Computed values

According to r2SCAN + T-matrix and Boltzmann transport, Ga on Si's site in 3C-SiC (F-43m) (charge -1, no free-carrier scattering, 1e20 defects/cm³) (remark: this method missed its lab check on dopants that give free carriers; the defect's scattering is probably a little low) has an average inverse phonon lifetime due to defects at 2 THz of 0.20 ns⁻¹, an average inverse phonon lifetime due to defects at 3 THz of 1.6 ns⁻¹, an average inverse phonon lifetime due to defects at 4 THz of 9.9 ns⁻¹, an average inverse phonon lifetime due to defects at 6 THz of 310 ns⁻¹, an average inverse phonon lifetime due to defects at 8 THz of 86 ns⁻¹ and an average inverse phonon lifetime due to defects at 12 THz of 63 ns⁻¹.